Simulation summary

Crystal, Symmetry, Case, Theory, Result
Zn₉Au₂Ag₃, "C2/m, no. 12", 197Au Mössbauer effect, DFT-r2SCAN, Au quadrupole splitting 1.52 mm/s; electric field gradient Vzz at Au 14.3 ×10²¹ V/m²; η of the EFG at Au 0.04
Pt₂RuTa, "I4/mmm, no. 139", -, DFT-r2SCAN, electric field gradient Vzz at Pt -5.44 ×10²¹ V/m²; η of the EFG at Pt 0.00
IrK₃Br₆, "P2₁/c, no. 14", -, r²SCAN+rVV10, electric field gradient Vzz at Ir 1.76 ×10²¹ V/m²; η of the EFG at Ir 0.20; absolute value of the nuclear quadrupole coupling constant of iridium 34.7 MHz; frequency of the uppermost Ir NQR line 17.5 MHz
CrSc₃Na₄Se₈, "R3̄m, no. 166", -, r²SCAN with spin–orbit coupling, orbital moment per Cr atom for M ∥ [0.50 1 −0.79] 0.004 μB